compound; symmetry; theory; remark; result
Cs2RbRuO4; C2; hybrid DFT (HSE06); -; calculated E_g 2.23 eV
AgF8SrZn2; I-4; DFT (r2SCAN); -; enthalpy of formation -2.60 eV per atom
AlAuHf; P-62m; DFT (r2SCAN); metallic, and in good metals electrons carry most of the heat; "B/G ratio 2.00; v_l 4.56 km/s; transverse sound velocity 2.50 km/s; average sound speed v_avg 2.79 km/s; θ_Debye 316 K; κ_ph,min 0.77 W/m·K"
Ca2Ga10Pd; I4/mmm; DFT (r2SCAN); -; "unscreened free-electron (Drude) plasma energy 5.24 eV; unscreened plasma energy (minimum over polarisation directions) 3.29 eV; first (lowest) plasmon energy 13.80 eV; α_s (opaque sample) 36 %; T_lum (film thickness 10 nm) 15 %; spectral extent of optical hyperbolicity 0.00 eV"